With r2SCAN+U, we obtain for triclinic TaMnCa2O6 [P-1] a largest sphere-integrated spin magnetic moment of 3.33 μB.
Calculations on trigonal LuLi3P2 [P-3m1] with r2SCAN shifted to the HSE06 gap yield a zero-frequency electronic refractive index of 3.10, an electronic part of the relative permittivity (εel) of 9.62, an index of refraction n for 589 nm light of 4.01, an optical birefringence (λ → ∞) of 0.007, a double refraction for 589 nm light of 0.319 and a lowest photon energy with direct absorption coefficient α_dir ≥ 1 μm⁻¹ of 2.01 eV.
With r2SCAN meta-GGA, we obtain for CaRhPtGe2 [I-4m2] a plasma frequency of 3.94 eV, an rms electron group velocity at EF of 4.46 ×10⁵ m/s, a product of resistivity and mean free path of 16.1 ×10⁻¹⁶ Ω m², a smallest intraband plasma frequency of 3.75 eV, an ωp,max of 4.28 eV and a ρλ along the most favorable axis of 15.9 ×10⁻¹⁶ Ω m².
Calculations on orthorhombic ScY3Si2 [Immm] with r2SCAN meta-GGA yield a log-log slope of magnetic moment versus volume of 1.40 and a hydrostatic bulk modulus of 70.8 GPa.
With r2SCAN+rVV10, we obtain for monoclinic ScCsGeS3 [P2_1/m] a Ge–S nearest-neighbor distance of 2.30 Å, a Sc–S nearest-neighbor distance of 2.53 Å and a Cs–S nearest-neighbor distance of 3.45 Å.
Calculations on CuInZrTe2Se [Cmcm] with r2SCAN+rVV10 yield a N(EF) of 0.009 per eV per atom.
Calculations on rhombohedral Al9Ca5 [R-3m] with r2SCAN meta-GGA yield a real part of the dielectric function at 633 nm of -0.61 and an imaginary part of the dielectric function at 633 nm of 23.
Calculations on Ni5Pt [Cmmm] with r2SCAN meta-GGA yield a Fermi-level DOS including spin-orbit effects of 1.25 per eV per atom and a cohesive energy with SOC of 4.71 eV atom⁻¹.
Calculations on Tl2DyBiSe4 [P2/m] with r2SCAN+rVV10 shifted to the HSE06 gap yield a 589 nm refractive index along an indicatrix axis inclined at 7° to a of 3.95, a b-axis refractive index at 589 nm of 4.17 and a refractive index n for 589 nm light polarised almost normal to the a–b plane of 4.19.
With r2SCAN meta-GGA, we obtain for orthorhombic Rh5Ti [Cmmm] a product of resistivity and electron mean free path along the least favourable axis of 10.9 ×10⁻¹⁶ Ω m².
Calculations on Au2GeTe [R-3m] with r2SCAN meta-GGA (remark: metallic, and in good metals electrons carry most of the heat) yield a bulk modulus divided by modulus of rigidity of 4.74, a longitudinal sound velocity of 3.19 km/s, a transverse wave speed cT of 1.30 km/s, a mean sound speed of 1.47 km/s, a ΘD of 157 K and a κL,min of 0.42 W/(m K).
Calculations on monoclinic MnP4O12 [C2/c] with r2SCAN+U yield a calculated lowest direct bandgap of 1.33 eV.
Calculations on SrZnOSe [P212121] with r2SCAN shifted to the HSE06 gap yield a refractive index along the a axis at 589 nm of 2.19, a b-axis refractive index at 589 nm of 2.33 and a refractive index for 589 nm light polarised parallel to the c-axis of 2.20.
With r2SCAN meta-GGA, we obtain for Ba2PtZn3Sn4 [P-4m2] an atomic volume of 25.3 A^3/atom.
Calculations on Cu2PdGeS4 [I-42m] with r2SCAN meta-GGA yield a ΔEf of -0.34 eV atom⁻¹.
With r2SCAN+rVV10, we obtain for triclinic AuTl2SbBr6 [P1] an average net Bader charge per Tl atom of 0.71 e, an average net Bader charge per Au atom of 0.17 e, an average net Bader charge per Sb atom of 1.40 e and an average net Bader charge per Br atom of -0.50 e.
With r2SCAN meta-GGA, we obtain for LaCu5Si3 [Cmcm] a ⟨V_Bader⟩(La) of 21.9 Å3, a ⟨V_Bader⟩(Cu) of 13.2 Å3 and a ⟨V_Bader⟩(Si) of 16.2 Å3.
With r2SCAN meta-GGA, we obtain for hexagonal Nb2MgC [P6_3/mmc] an absorptive part of the interband relative permittivity at 0.5 eV of 75, an absorptive part of the interband relative permittivity at 0.75 eV of 53, an absorptive part of the interband relative permittivity at 1 eV of 36, an absorptive part of the interband relative permittivity at 1.25 eV of 27, an absorptive part of the interband relative permittivity at 1.5 eV of 26 and an absorptive part of the interband relative permittivity at 2 eV of 17.
Calculations on tetragonal GaSc4S3 [I4/mmm] with r2SCAN meta-GGA yield a bulk modulus B of 94 GPa.
With r2SCAN meta-GGA, we obtain for tetragonal Rh4CoV4 [I4/mmm] a net spin moment of 0.14 μB per atom.
With HSE06 hybrid DFT, we obtain for cubic ScAgFr2Br6 [Fm-3m] a calculated lowest direct bandgap of 4.31 eV, a calculated fundamental gap including spin–orbit effects of 3.98 eV and a calculated Eg^dir (with SOC) of 4.17 eV.
Calculations on Cs2CrBr2Cl2 [Cmce] with r2SCAN+U+rVV10 yield a n(Cl 3p) per atom summed over filled states of 5.6 and a normalized first moment of the occupied Cl 3p projected density of states about the VBM of -3.38 eV.
Calculations on orthorhombic Ga5AuTi6 [Immm] with r2SCAN meta-GGA yield an atomic volume of 15.7 A^3/atom.
With r2SCAN meta-GGA, we obtain for trigonal Ga2Cr4CN [P-3m1] a plasma frequency of 1.85 eV, an rms electron group velocity at EF of 1.73 ×10⁵ m/s, a product of resistivity and mean free path of 28.3 ×10⁻¹⁶ Ω m², a smallest intraband plasma frequency of 1.41 eV, an ωp,max of 2.04 eV and a ρλ along the most favorable axis of 23.6 ×10⁻¹⁶ Ω m².
Calculations on BaLuCuS3 [Cmcm] with r2SCAN meta-GGA yield a Vzz at the Ba nucleus of -3.18 ×10²¹ V/m², a ηQ(Ba) of 0.59, a size of the Ba NMR quadrupolar coupling CQ of 18.2 MHz, a highest-frequency Ba NQR line of 9.59 MHz, a Vzz at the Lu nucleus of 3.45 ×10²¹ V/m² and a ηQ(Lu) of 0.20.
Calculations on tetragonal AlZnPt2 [P4/mmm] with r2SCAN meta-GGA yield an elastic stiffness constant C11 of 356 GPa, an elastic stiffness constant C12 of 94.7 GPa, an elastic stiffness constant C13 of 155 GPa, an elastic stiffness constant C33 of 261 GPa, an elastic stiffness constant C44 of 74.0 GPa and an elastic stiffness constant C66 of 62.1 GPa.
With r2SCAN meta-GGA, we obtain for tetragonal Al9Co2Sr [I4_1/amd] a N(EF) of 0.45 per eV per atom.
With HSE06 hybrid DFT, we obtain for ZnGa2Te3Se [P1] a calculated lowest direct bandgap of 2.00 eV, a calculated fundamental gap including spin–orbit effects of 1.57 eV and a calculated Eg^dir (with SOC) of 1.75 eV.
With r2SCAN+rVV10, we obtain for triclinic C15H16AlN3O [P-1] a ΔE(VB1–VB2) of 0.05 eV.
Calculations on monoclinic C8H20N2O2S [C2/c] with r2SCAN+rVV10 yield a H–N nearest-neighbor distance of 1.02 Å, a C–H nearest-neighbor distance of 1.09 Å and an O–S nearest-neighbor distance of 1.44 Å.
With r2SCAN+U+rVV10, we obtain for trigonal MoFeCl6 [P-31c] an average net Bader charge per Fe atom of 1.67 e, an average net Bader charge per Mo atom of 1.75 e and an average net Bader charge per Cl atom of -0.57 e.
With r2SCAN meta-GGA, we obtain for CaSc2Zr3N6 [C2/m] a N(EF) of 0.20 per eV per atom.